DFT results

crystal	space group	case	functional	result
Rb4MoS4	P-43m	+2.4% shear strain between [110] and [001]	SevenNet-l3i5 (machine-learned potential)	energy relative to the unstrained structure 0.223 meV per atom; shearing stress (τ) 0.087 GPa
Bi₂PbO₅	Cmc2₁	on the lattice of Bi2GeO5	HSE	energy at which optical absorption first reaches 10 per micrometre 3.016 eV; reflectance (589 nm) 19.65 %; refractive index at a wavelength of 589 nm 2.593; extinction coefficient κ (λ = 589 nm) 0.006; refractive index at a wavelength of 193 nm 2.669; extinction coefficient κ (λ = 193 nm) 0.754